DFT results

Crystal; Symmetry; Method; Remark; Formation energy [eV per atom]; measured
TiTa2Ge2Si4; C2; MACE-MPA-0 (machine-learned potential); -; -0.41; -
Al2Sn; P6_222; RPBE; -; 0.20; -
MoSeTe3Ti; P3m1; rev-vdW-DF2; -; -0.54; -
GeIr3PdSi3; Pm; PBE; doubtful: it includes the strain energy of another functional's geometry; -0.58; -
BaCa2F6; P-3m1; PET-MAD-S 1.6 (machine-learned potential); -; -4.20; -
Si3Ta2W; Cmcm; PET-OMat-S (machine-learned potential); -; 0.14; -
KNbO8Rb2; I-42m; LDA; doubtful: it includes the strain energy of another functional's geometry; -1.70; -
TaNb2P3; I4/mmm; PET-OMAD-S (machine-learned potential); -; -0.65; -
AuCuIn2Sn6; C2; PET-OMat-S (machine-learned potential); -; -0.06; -
AlInN4Sc2; P3m1; LDA; -; -1.60; -
AgAsSe2; R-3m; PBEsol; -; -0.09; AgAsSe2 (phase not stated): formation enthalpy -54.4 kJ/mol (298 K, EMF)
ordered Si0.375Ge0.625; Cm; BLYP; doubtful: it includes the strain energy of another functional's geometry; 0.08; -
Ge2Ni6Si; P-6; PBEsol; -; -0.43; -
21R-SiC; R3m; PBEsol; doubtful: it includes the strain energy of another functional's geometry; -0.27; SiC (3C, F-43m): formation enthalpy -66.9 kJ/mol (300 K)
O2Te; P4_2/mnm; SevenNet-l3i5 (machine-learned potential); -; -0.81; O2Te (P41212): formation enthalpy -77.3 kcal/mol (298 K)
NbMoSe3Te; P3m1; PBE+rVV10L; doubtful: it includes the strain energy of another functional's geometry; -0.65; -
Hg4S3Te3Zn2; P3m1; PBEsol; -; -0.23; -
AlRuTi2; P4/mmm; PBEsol; -; -0.48; -
Al2LaO6Sc; Imm2; PBE; -; -3.19; -
ordered CdSe0.25Te0.75; C2/m; PET-OMAD-S (machine-learned potential); -; -0.31; -
BiNaS2; Fdd2; PBE; doubtful: it includes the strain energy of another functional's geometry; -0.78; -
As2ClP; P3m1; rev-vdW-DF2; -; -0.08; -
Al2Mn2O9Sb2; Pbam; PBE+U; -; -2.31; -
GaScSe4Tl2; P2/m; PBEsol; -; -0.80; -